Computed values

compound; system; theory; remark; defect level (+1/-1) above E_V of a-InGaZn4O7 [eV]
Zn replacing Al near the interface of an amorphous Al2O3 layer on amorphous InGaZn4O7; 1.9 Å from interface 2 in a-Al2O3, coordinated by 5 O; r²SCAN; "one site in one model; the glass itself may hold the carrier; involves a charge at which the stack's own anions bond to each other; not converged with the cell's size; the same calculation in HSE06 missed its lab check"; 0.05